DFT results

Calculations on BiIn3O6 (space group #146) (under biaxial strain of +2.4% in the (11-20) plane) with PW91 (remark: doubtful) yield a hole mass (harmonic mean over directions) of 2.482 m_e.